Calculated properties

## amorphous Ga-Zn oxide (Ga:Zn = 1:1), O atom (neighbours Ga at 1.81 Å (which has 4 O), Ga at 1.82 Å (3 O), Zn at 2.00 Å (5 O); 3.13 Å from the defect) at an O vacancy (charge +1; the missing O was bonded to 2 Ga and 1 Zn; nearest metals Ga at 1.9 Å, Zn at 2.2 Å, Ga at 2.9 Å, Ga at 3.0 Å and Ga at 3.6 Å)
r2SCAN results
remark: a learned potential made the glass; this form is never the stable one in HSE06
s-like net spin within the atom's PAW radius: 0.004 electrons
p-projected spin density integrated over the atomic PAW sphere: 0.090 electrons

## amorphous Ga2O3, H atom (no metal; nearest O at 2.28 and 2.31 Å) with the most spin in its sphere at interstitial H (charge 0; as unbonded H; nearest metals Ga at 2.4 Å, Ga at 2.4 Å, Ga at 2.5 Å, Ga at 2.7 Å and Ga at 3.0 Å)
LAK on r²SCAN geometries results
remark: a learned potential made the glass; this form is never the stable one in HSE06
s-like net spin within the atom's PAW radius: 0.347 electrons

## amorphous InGaZnO4 of low density (5.53 g/cm³), In atom (neighbours O at 2.04, 2.04, 2.07, 2.25 and 2.33 Å; nearest metal In at 3.08 Å; 3.67 Å from the defect) at an O vacancy (charge +1; the missing O was bonded to 2 In and 1 Ga; nearest metals Ga at 1.3 Å, In at 1.9 Å, In at 2.7 Å, Ga at 3.3 Å and Zn at 3.6 Å)
HSE06 on r²SCAN geometries results
remark: a learned potential made the glass; this form is never the stable one in HSE06
s-like net spin within the atom's PAW radius: 0.005 electrons
p-projected spin density integrated over the atomic PAW sphere: 0.003 electrons
local d spin magnetization in the PAW sphere: 0.001 electrons

## In-Ga-O in the amorphous phase (In:Ga at. ratio 1:1), O atom (neighbours In at 2.10 Å (which has 7 O), In at 2.10 Å (5 O), In at 2.17 Å (4 O), In at 2.28 Å (7 O); 2.95 Å from the defect) at an O vacancy (charge +1; the missing O was bonded to 3 In and 1 Ga; nearest metals Ga at 2.1 Å, In at 2.1 Å, In at 2.3 Å, In at 2.5 Å and Ga at 3.3 Å)
r2SCAN results
remark: a learned potential made the glass; this form is never the stable one in HSE06
s-like net spin within the atom's PAW radius: 0.007 electrons
p-projected spin density integrated over the atomic PAW sphere: 0.054 electrons

## Ga-Zn-O in the amorphous phase (Ga:Zn at. ratio 1:2), Ga atom (neighbours O at 1.82, 1.83 and 1.87 Å; nearest metal Zn at 2.84 Å; 1.81 Å from the defect) with the most spin in its sphere at an O vacancy (charge +1; the missing O was bonded to 2 Ga and 2 Zn; nearest metals Zn at 1.7 Å, Ga at 1.8 Å, Ga at 2.2 Å, Zn at 2.9 Å and Ga at 3.6 Å)
r2SCAN results
remark: a learned potential made the glass; this form is never the stable one in HSE06
s-like net spin within the atom's PAW radius: 0.056 electrons
p-projected spin density integrated over the atomic PAW sphere: 0.079 electrons
local d spin magnetization in the PAW sphere: 0.016 electrons

## amorphous indium gallium zinc oxide with an atomic ratio of In:Ga:Zn = 3:1:2, H atom (neighbours Zn at 1.84 Å (which has 4 O), In at 2.31 Å (5 O); nearest O at 2.17 and 2.40 Å) with the most spin in its sphere at interstitial H (charge 0; as H on metal; nearest metals Zn at 1.8 Å, In at 2.3 Å, In at 2.8 Å, Zn at 3.0 Å and Ga at 3.1 Å)
r2SCAN results
remark: a learned potential made the glass; the structure isn't a minimum in HSE06; this form is never the stable one in HSE06
s-like net spin within the atom's PAW radius: 0.266 electrons

## Ga-Zn-O in the amorphous phase (Ga:Zn at. ratio 2:1), Ga atom (neighbours O at 1.86, 1.86, 1.95 and 1.98 Å; nearest metal Ga at 2.81 Å; 1.9 Å from the defect) at an O vacancy (charge +1; the missing O was bonded to 3 Ga; nearest metals Ga at 1.8 Å, Ga at 1.9 Å, Ga at 2.7 Å, Ga at 3.4 Å and Zn at 3.4 Å)
LAK on r²SCAN geometries results
remark: a learned potential made the glass; this form is never the stable one in HSE06
s-like net spin within the atom's PAW radius: 0.055 electrons
p-projected spin density integrated over the atomic PAW sphere: 0.046 electrons
local d spin magnetization in the PAW sphere: 0.010 electrons

## In-Zn-O in the amorphous phase (In:Zn at. ratio 1:2), O atom (neighbours Zn at 1.89 Å (which has 3 O), Zn at 1.99 Å (3 O), Zn at 2.03 Å (4 O), Zn at 2.31 Å (5 O), In at 2.64 Å (6 O); 2.53 Å from the defect) at an O vacancy (charge +1; the missing O was bonded to 3 Zn; nearest metals Zn at 1.7 Å, Zn at 1.8 Å, Zn at 2.1 Å, Zn at 2.9 Å and Zn at 3.2 Å)
HSE06 on r²SCAN geometries results
remark: a learned potential made the glass; it may ionize in a larger cell; this form is never the stable one in HSE06
s-like net spin within the atom's PAW radius: 0.005 electrons
p-projected spin density integrated over the atomic PAW sphere: 0.057 electrons

## In-Ga-O in the amorphous phase (In:Ga at. ratio 2:1), In atom (neighbours O at 2.11, 2.13, 2.17, 2.22 and 2.24 Å; nearest metal Ga at 3.10 Å; 4.09 Å from the defect) at an O vacancy (charge +1; the missing O was bonded to 2 In and 2 Ga; nearest metals In at 1.8 Å, Ga at 2.0 Å, In at 2.3 Å, Ga at 2.8 Å and Ga at 3.4 Å)
r2SCAN results
remark: a learned potential made the glass; it may ionize in a larger cell; this form is never the stable one in HSE06
s-like net spin within the atom's PAW radius: 0.007 electrons
p-projected spin density integrated over the atomic PAW sphere: 0.002 electrons
local d spin magnetization in the PAW sphere: 0.000 electrons

## Ga-Zn-O in the amorphous phase (Ga:Zn at. ratio 1:5), Zn atom (neighbours O at 1.94, 1.97, 1.99 and 2.16 Å; H at 1.77 Å; nearest metal Zn at 2.69 Å; 1.77 Å from the defect) at interstitial H (charge 0; as H on metal; nearest metals Zn at 1.8 Å, Zn at 1.8 Å, Zn at 2.6 Å, Zn at 2.7 Å and Zn at 3.1 Å)
LAK on r²SCAN geometries results
remark: a learned potential made the glass; the structure isn't a minimum in HSE06; this form is never the stable one in HSE06
s-like net spin within the atom's PAW radius: -0.012 electrons
p-projected spin density integrated over the atomic PAW sphere: -0.004 electrons
local d spin magnetization in the PAW sphere: 0.077 electrons

## amorphous indium gallium zinc oxide with an atomic ratio of In:Ga:Zn = 3:1:1, O atom (neighbours Ga at 1.88 Å (which has 4 O), In at 2.15 Å (3 O), In at 2.24 Å (5 O), In at 2.52 Å (6 O); 3.09 Å from the defect) at an O vacancy (charge +1; the missing O was bonded to 2 In and 1 Zn; nearest metals In at 1.5 Å, In at 2.5 Å, Zn at 2.7 Å, Ga at 3.2 Å and In at 3.5 Å)
HSE06 on r²SCAN geometries results
remark: a learned potential made the glass; this form is never the stable one in HSE06
s-like net spin within the atom's PAW radius: 0.006 electrons
p-projected spin density integrated over the atomic PAW sphere: 0.057 electrons

## amorphous indium gallium zinc oxide with an atomic ratio of In:Ga:Zn = 2:1:2, In atom (neighbours O at 2.10, 2.11, 2.17, 2.24 and 2.25 Å; nearest metal In at 3.10 Å; 3.14 Å from the defect) at an O vacancy (charge +1; the missing O was bonded to 2 Ga and 1 Zn; nearest metals Ga at 1.7 Å, Zn at 2.0 Å, Ga at 2.3 Å, Zn at 3.0 Å and In at 3.1 Å)
LAK on r²SCAN geometries results
remark: a learned potential made the glass; it may ionize in a larger cell; this form is never the stable one in HSE06
s-like net spin within the atom's PAW radius: 0.003 electrons
p-projected spin density integrated over the atomic PAW sphere: 0.000 electrons
local d spin magnetization in the PAW sphere: 0.000 electrons